Simulation summary

We ran r2SCAN on a (010) slab of Ta$_{3}$B$_{3}$N [Cmcm] and found that its surface energy σ is 1.8 J/m².
We ran r2SCAN+rVV10 on a (0001) slab of nitrogen trifluoride (NF$_{3}$) [P6$_{3}$] and found that its surface energy σ is 0.1 J/m².
We ran r2SCAN on a (10$\bar{1}$3) slab of LuTaP$_{2}$ [P6$_{3}$/mmc] and found that its surface energy σ is 1.5 J/m².
When a (011) slab of cesium telluride (Cs$_{2}$Te) [Pnma] is calculated with r2SCAN+rVV10, the surface energy σ is 0.2 J/m².
When a (010) slab of SmNiH$_{4}$ [Cmcm] (spin-unpolarized) is calculated with r2SCAN, the surface energy σ is 0.8 J/m².
When a (010) slab of BeGaAsTe [Pmn2$_{1}$] is calculated with r2SCAN+rVV10, the surface energy σ is 0.5 J/m².
We ran r2SCAN on the (001) surface of Ba3TiO5 [Amm2] and found that its surface energy σ is 0.8 J/m².
We ran r2SCAN on a (010) slab of Bi$_{8}$Zr$_{3}$Ti$_{5}$O$_{28}$ [P1] and found that its surface energy σ is 0.8 J/m².
When a (101) slab of ZrNbAl$_{6}$ [P4/mmm] is calculated with r2SCAN, the surface energy σ is 1.8 J/m².
We ran r2SCAN on the (10-1) surface of Ac2Te3S2 [C2] and found that its surface energy σ is 0.3 J/m².
We ran r2SCAN on a (112) slab of Zn$_{2}$GeSiN$_{4}$ [I$\bar{4}$] (remark: may be polar) and found that its surface energy σ is 2.7 J/m².
We ran r2SCAN on a (001) slab of PbSc$_{2}$O$_{4}$ [Pnma] and found that its surface energy σ is 0.7 J/m².